Calculated properties

Task: estimate the HSE06 ΔSCF on r2SCAN+rVV10 geometries result for a C atom (in a molecule with no bond to the surface; bonded to H and 2 N; C-N 1.33 Å) of intact adsorbed 1,2,4-triazole on α-cristobalite SiO2(101) surface with 4.9 single silanol groups per nm² (surface coverage 0.61 nm⁻²) (remark: its lab check passed, but had no case like this).
Answer: C 1s BE (vs. E_vac of the adsorbate-free surface, one-point calibration to experiment) 293.08 eV

Task: estimate the PBEsol ΔSCF on r2SCAN+rVV10 geometries result for a C atom (in C2H5Zn; bonded to 3 H and C) of the adsorbed product of the step ZnEt2 → ZnEt* + Et* on Ru(0001)-(2×2) with 0.25 ML of O in hcp sites (surface coverage 0.99 nm⁻²) (remark: its lab check passed, but had no case like this; the product may have lower forms; the hole is probably overscreened in this small cell).
Answer: C 1s core-level binding energy relative to EF (calibrated against one experimental peak) 284.27 eV

Task: estimate the r2SCAN ΔSCF on r2SCAN+rVV10 geometries result for a C atom (in C2H5S; bonded to 2 H, C and S) of reacted EtSH (split into C2H5S (on Hf) and H (on O)) on HfO2(-111) (monoclinic, clean surface) (surface coverage 0.76 nm⁻²) (remark: its lab check passed, but had no case like this; other products may be lower).
Answer: C 1s BE (vs. E_vac of the adsorbate-free surface, one-point calibration to experiment) 290.09 eV